First-principles data

rev-vdW-DF2 predicts that *Ta(CH2)(CH3) → *Ta(CH3) + *CH2 on the Al-terminated (110) facet of Al3Ta (remark: this method missed its lab check; the saddle has no imaginary mode on a rigid slab) has a transition-state energy relative to the adsorbed reactant of 1.08 eV.

RPBE//rev-vdW-DF2 gives the dissociation step *CH2CH → *CH2 + *CH on the (321) facet of Mo (remark: the barrier may be too low, as DFT didn't follow the whole path) a transition-state energy relative to the adsorbed reactant of 0.79 eV.

optB88-vdW//rev-vdW-DF2 predicts that CH2CCHC* → CH2CCC* + H* on the Sc/Si-terminated ScSi(010) surface (lattice constants c < a < b) (remark: the same calculation in rev-vdW-DF2 missed its lab check) has a transition-state energy relative to the adsorbed reactant of 1.13 eV.

RPBE//rev-vdW-DF2 predicts that dissociation of adsorbed CH2CH into CH2C* and H* on Si-terminated Mo3Si(110) has a transition-state energy relative to the adsorbed reactant of 0.74 eV.

r²SCAN+rVV10//rev-vdW-DF2 gives bond scission in SiH2I2* giving SiH2I* + I* on Si-terminated tetragonal MoSi2(112) after adsorption of an additional 16.9 Si atoms nm⁻² (supercell area of 1.24 nm²) (remark: the same calculation in rev-vdW-DF2 missed its lab check on clean surfaces' barriers; the surface itself rearranges; the layer rearranges into a lower form than its reference; the layer has a lower arrangement that the search missed; counts from the reactant's rearranged layer) a transition-state energy relative to the adsorbed reactant of 0.21 eV and an E_a,rev (from separately adsorbed products) of 1.87 eV.

r²SCAN+rVV10//rev-vdW-DF2 predicts that CCHCHC* → CHCHC* + C* on the Si-terminated C49-TiSi2(021) surface (a < c < b) (remark: the same calculation in rev-vdW-DF2 missed its lab check) has a transition-state energy relative to the adsorbed reactant of 1.48 eV.

RPBE//rev-vdW-DF2 gives the reaction Al(Me-amd)I* → Al(Me-amd)* + I* on Al/Ni-terminated NiAl(110) (Me-amd: N,N'-dimethylacetamidinate) (remark: the saddle has no imaginary mode on a rigid slab; the top lies below the separated reactants or products) a transition-state energy relative to the adsorbed reactant of -0.10 eV.

optB88-vdW//rev-vdW-DF2 gives the reaction AlCl2F* → AlClF* + Cl* on Al-terminated γ-TiAl(110) (remark: the same calculation in rev-vdW-DF2 missed its lab check) a transition-state energy relative to the adsorbed reactant of 0.32 eV and a transition-state energy referenced to the vapor-phase reactant of -1.80 eV.

rev-vdW-DF2 gives the reaction Rh(cod)(Cp)* → Rh(cyclo[CCHCHCHCH])(cod)* + H* on Rh(111) (cod: 1,5-cyclooctadiene) (remark: this method missed its lab check) a transition-state energy relative to the adsorbed reactant of 0.51 eV and a transition-state energy referenced to the vapor-phase reactant of -1.04 eV.

r²SCAN+rVV10//rev-vdW-DF2 gives SiHCl2* dissociation to SiCl2* + H* at the (0001) surface of ruthenium (remark: the same calculation in rev-vdW-DF2 missed its lab check) a transition-state energy relative to the adsorbed reactant of 0.01 eV.

r²SCAN+rVV10//rev-vdW-DF2 predicts that COH* → OH* + C* on Si-terminated NiSi2(111) (remark: the same calculation in rev-vdW-DF2 missed its lab check) has a transition-state energy relative to the adsorbed reactant of 0.65 eV.

RPBE//rev-vdW-DF2 gives RuO3(OH)* → RuO4* + H* on Ru/Si-terminated RuSi(110) with the CsCl structure a transition-state energy relative to the adsorbed reactant of 1.75 eV.

r²SCAN+rVV10//rev-vdW-DF2 predicts that CH3CHCHC* → CH2CHCHC* + H* on the Al-terminated θ-CuAl2(001) surface (remark: the same calculation in rev-vdW-DF2 missed its lab check) has a transition-state energy relative to the adsorbed reactant of 1.33 eV.

optB88-vdW//rev-vdW-DF2 gives BH2Cl* dissociation to BH2* + Cl* at the (0001) surface of cobalt (remark: the same calculation in rev-vdW-DF2 missed its lab check) a transition-state energy relative to the adsorbed reactant of 0.23 eV and a transition-state energy referenced to the vapor-phase reactant of -1.64 eV.

RPBE//rev-vdW-DF2 gives the reaction CH2CH2OH* → CH2CHOH* + H* on Ir(111) a transition-state energy relative to the adsorbed reactant of 0.55 eV.

r²SCAN+rVV10//rev-vdW-DF2 gives CH3NHC* ⟶ CH3NC* + H* at the Si-terminated (011) facet of RhSi (MnP structure type, lattice constants b < a < c) (remark: the same calculation in rev-vdW-DF2 missed its lab check) a transition-state energy relative to the adsorbed reactant of 1.11 eV.